Formula & System & Theory & Remark & l = 0 component of the spin population in the atom's PAW augmentation sphere [electrons] & on-site p spin magnetisation within the PAW radius [electrons] & on-site d spin population (PAW sphere) [electrons] \\
\hline
low-density amorphous InGaZnO$_4$ (5.24 g/cm³) & Ga atom (neighbours O at 1.80, 1.85, 1.88 and 1.97 Å; nearest metal Zn at 2.94 Å; 4.08 Å from the defect) at an O vacancy (charge +1; the missing O was bonded to 2 In, 1 Ga and 1 Zn; nearest metals Ga at 1.8 Å, Zn at 2.3 Å, In at 2.4 Å, In at 3.1 Å and Ga at 3.7 Å) & HSE06 on r2SCAN geometries & a learned potential made the glass; this form is never the stable one in HSE06 & 0.004 & 0.006 & 0.002 \\